Calculated properties

InSbSe (Pm)
functional: r2SCAN and r2SCAN+rVV10
remark: signs depend on the cell's orientation
Pockels tensor component r33: -3.28 pm/V
Pockels tensor component r11: 2.50 pm/V
Pockels tensor component r62: -1.42 pm/V
Pockels tensor component r53: -0.99 pm/V
Pockels tensor component r21: -0.97 pm/V
Pockels tensor component r13: -0.96 pm/V